Calculated properties

Q: What does PBEsol+D3(BJ) give for calcium-intercalated graphite (CaC6) (remark: doubtful: it includes the strain energy of another functional's geometry)?
A: The heat of formation is -0.1 eV per atom.

Task: estimate the rev-vdW-DF2 result for B6P5N (P-62m).
Answer: heat of formation -0.1 eV per atom